{"formula": "3C-SiC", "sg": "F-43m", "case": "Be on Si's site, charge -2, no free-carrier scattering, 1e20 defects/cm³", "xc": "PBEsol (partly with r2SCAN force constants) + T-matrix and Boltzmann transport", "remark": "the same calculation in r2SCAN missed its lab check on dopants that give free carriers; the defect's scattering is probably a little low; the change in the bonds probably reaches beyond the atoms calculated", "lattice thermal conductivity at 300 K with a boundary scattering length of 20 nm [W m-1 K-1]": 33.1, "lattice thermal conductivity at 300 K with a boundary scattering length of 100 nm [W m-1 K-1]": 87.9, "lattice thermal conductivity at 300 K with a boundary scattering length of 1000 nm [W m-1 K-1]": 199}